crystal & symmetry & functional & remark & formation enthalpy [eV atom⁻¹] \\
\hline
TiSiO4 & P21 & GGA-PBEsol & - & -2.9 \\
ordered VMo4Ge1.5Si1.5 & C2 & PET-OMat-S (machine-learned potential) & - & -0.3 \\
TiSiN2O & Cc & GGA-PBEsol & - & -1.8 \\
InGaAsBi & R3m & GGA-PBE & doubtful: it includes the strain energy of another functional's geometry & -0.1 \\